DFT results

r2SCAN+U+rVV10 gives Sr7MnTaW7O32 [P1] (remark: the magnetic order is undecided) a largest atomic moment of 3.36 μB, a magnetisation of 0.07 T and a lead of parallel spins over the best other order of 0.0 meV per magnetic atom.

r2SCAN predicts that Mg₁₄MnIn [P6̄m2, hexagonal] has a shear modulus of 26 GPa and a Young's modulus of 65 GPa.

r2SCAN+rVV10 gives BaY₄Ga₄ [Pmmn, orthorhombic] a density of 5.12 g/cm³, an energy above competing phases of 36 meV/atom, a cohesive energy of 4.18 eV/atom and a states at Fermi level of 0.56 per eV per atom.

r2SCAN gives Zn₂AlSbSe₂ [Imm2, orthorhombic] a binding energy of a hydrogen-like donor of 15.9 meV, an orbital radius of a hydrogen-like donor of 42.2 Å and a static permittivity that screens a point charge of 10.7.

r2SCAN predicts that Bi₂Mo₃O₁₂ [Pba2, orthorhombic] has a formation energy of -1.9 eV/atom.

r2SCAN gives Ca₃Ga₂Te₂O₁₂ [P1, triclinic] a formation energy of -2.1 eV/atom.

r2SCAN gives Hf₂ZrPbB₅ [Cmmm, orthorhombic] a volume of 13 Å³/atom.

r2SCAN predicts that KBaAlMoO₆(211) surface [F4̄3m, cubic] has a surface energy of 1.1 J/m2.

r2SCAN predicts that CsSc₃Te₄ [R3̄m, rhombohedral] has a shear modulus of 24 GPa and a Young's modulus of 60 GPa.

r2SCAN+U gives Cu₂SiO₄ [I4₁/amd, tetragonal] a calculated band gap of 2.4 eV.

r2SCAN predicts that Pr₅Si₄(213̄1) surface [P6/mmm, hexagonal] has a work function of 3.2 eV.

an optimally tuned hybrid (PBE-based, with a spin-orbit correction) gives guanajuatite (Bi₂Se₃) a calculated excess of the least direct gap over the band gap, by the optimally tuned hybrid of 0.04 eV.